First-principles data

When a tetragonal Na<sub>4</sub>OI<sub>2</sub>(001)/cubic silver oxide (100) stack is calculated with r2SCAN+rVV10, the shortest distance across the interface is 2.34 Å and the interfacial dipole energy is -0.683 eV.
We ran r2SCAN+rVV10 on a cubic copper(I) iodide (100)/cubic indium phosphide (100) stack, coincidence cell 2 and found that its shortest distance across the interface is 2.19 Å and its interfacial dipole energy is 0.136 eV.
We ran r2SCAN+rVV10 on a trigonal calcium metaantimonate (10-12)/tetragonal CZTS(100) stack and found that its shortest distance across the interface is 1.93 Å.
When a tetragonal dicobalt boride (110)/rhombohedral Sb<sub>2</sub>TeSe<sub>2</sub>(0001) stack is calculated with r2SCAN+rVV10, the shortest distance across the interface is 2.55 Å.
We ran r2SCAN+rVV10 on an orthorhombic scandium digermanide (010)/hexagonal magnesium telluride (11-20) stack and found that its shortest distance across the interface is 2.62 Å and its interfacial dipole energy is 0.635 eV.
When a cubic lithium(110)/monoclinic ScAl<sub>3</sub>N<sub>4</sub>(010) [wurtzite (11-20)] stack is calculated with r2SCAN+rVV10, the shortest distance across the interface is 1.94 Å and the interfacial dipole energy is 0.300 eV.
When a cubic silver(111)/cubic boron nitride (110) stack is calculated with r2SCAN+rVV10, the shortest distance across the interface is 2.41 Å and the interfacial dipole energy is 0.319 eV.
When a hexagonal chromium aluminum carbide (0001)/rhombohedral RbTmO<sub>2</sub>(0001) stack, coincidence cell 3 is calculated with r2SCAN+rVV10, the shortest distance across the interface is 3.86 Å and the interfacial dipole energy is 3.17 eV.
When a cubic LaZn(111)/orthorhombic germanium selenide (100) stack is calculated with r2SCAN+rVV10, the shortest distance across the interface is 2.59 Å and the interfacial dipole energy is -0.432 eV.
When a cubic gold(111)/orthorhombic magnesium heptaboride (001) stack is calculated with r2SCAN+rVV10, the shortest distance across the interface is 2.14 Å and the interfacial dipole energy is 0.927 eV.
When a cubic titanium nitride (100)/trigonal Hf<sub>2</sub>N<sub>2</sub>S(0001) stack is calculated with r2SCAN+rVV10, the shortest distance across the interface is 2.09 Å and the interfacial dipole energy is -1.48 eV.
When Fm-3m Au(100) on Pnma AlO2H(100) is calculated with r2SCAN+rVV10, the shortest distance across the interface is 2.46 Å and the interfacial dipole energy is 0.814 eV.